* amorphous oxide of In and Ga in the atomic ratio 1:1, O atom (bonded to 1 In and 2 Ga at 1.83 to 2.05 Å), defect-free quenched configuration #8: r2SCAN meta-GGA (remark: such values missed their lab check; a learned potential made the glass) C_Q (e²qQ/h) of ¹⁷O 4.51 MHz, asymmetry parameter η of the electric field gradient tensor 0.18
* layered hexagonal AlN co-doped with 16.7 cat% Zn and 16.7 cat% Ti, held flat, in-plane lattice fixed to that of wurtzite (0001) at +2% biaxial strain, one Al32Zn8Ti8N48 special quasirandom structure: r²SCAN+rVV10 (remark: not checked against measurements) relative energy (wurtzite film = 0) 198.9 meV per formula unit
* cubic C1 Zr1 (Fm-3m), rhodium impurity atoms dissolved, chemical-potential range limited by precipitation of the pure elements or by vacancies forming spontaneously, without other compounds as competing phases: RPBE on r²SCAN geometries (remark: the same calculation in r2SCAN missed its lab check; this route is in doubt) activation energy for Zr-vacancy-mediated diffusion at equilibrium under Zr-rich conditions, referenced to the most stable site 9.73 eV, equilibrium E_a for Zr-vacancy-assisted diffusion from the ground-state site, C-rich 8.83 eV
* the aqueous conversion of [Te(C4H3O6)(OH)4]⁻ (octahedral, singlet, ligand bound by 2 alcohol O, protonated at carboxyl O) to [TeO(C4H4O6)(OH)3]⁻ (octahedral, singlet, ligand bound by 2 alcohol O, protonated at carboxyl O ×2), balanced by liquid water; ligand, in any protonation state: L-tartrate: PBE0-D3(BJ)/SMD//B3LYP-D4 with no outer waters (remark: not checked against measurements) standard Gibbs energy change (ΔG°, 25 °C) 6.6 kJ mol⁻¹